When hexagonal iron monosilicide (P63/mmc) is calculated with SevenNet-l3i5 (machine-learned potential), the formation energy per atom is -0.4 eV/atom. In experiments on FeSi (P213), the formation enthalpy is -75 kJ/mol.
We ran MS2 on Pb2SnSiO6 (R-3) (remark: doubtful: it includes the strain energy of another functional's geometry) and found that its formation energy per atom is -1.8 eV/atom.
We ran PET-MAD-S 1.6 (machine-learned potential) on WSiC2 (P63mc) and found that its formation energy per atom is 0.2 eV/atom.
We ran MACE-MPA-0 (machine-learned potential) on MoPt (Pmma) and found that its formation energy per atom is -0.3 eV/atom.